Compound, Space group, System, Functional, Result
orthorhombic Ni₂GeSi, Pmn2₁, -, DFT-r2SCAN, energy of formation -0.36 eV/atom
cubic KSrIrTaO₆, F-43m, "V_O (q = 0), O-rich growth conditions", DFT-r2SCAN, defect formation energy 4.06 eV
orthorhombic VNiB₃, Pmma, "(112) surface, spin polarisation off", DFT-r2SCAN, surface energy 2.10 J/m2
tetragonal (N₂)(N₂O₄), P4₂/mnm, -, DFT-HSE06, calculated least direct gap 4.78 eV
rhombohedral Ir₅Pd₂, R-3m, -, DFT-r2SCAN, volume 14.4 Å³/atom
tetragonal Pt₉ZnAl₁₇, I-4m2, (211) surface, DFT-r2SCAN, surface energy 1.45 J/m2
orthorhombic MoC, Immm, "(001) surface, slab: large", DFT-r2SCAN, adsorption energy of H2O by r2SCAN -0.26 eV
monoclinic Cs₂Hg₃C₂₂, P2/m, -, DFT-r2SCAN, volume 14.2 Å³/atom
tetragonal Hf₂GeSiO₈, I-4m2, -, DFT-r2SCAN, shear modulus 104 GPa; Young's modulus 270 GPa
CrO(PO4), P4/n, "ion: H, by: interstitial, directions: 3", "HSE06 (on a learned potential's structures, which DFT didn't relax again where its forces were small, with any size correction from that potential's own relaxations, and in SCAN's lattice)", "migration barrier for interstitial H in all three directions, by HSE06 0.18 eV"
Cd2AlPaO6, P21/c, -, DFT-r2SCAN, net moment 0.00 μB/atom
trigonal MnCu₂P₂, P-3m1, -, DFT-r2SCAN, shear modulus 32 GPa; Young's modulus 87 GPa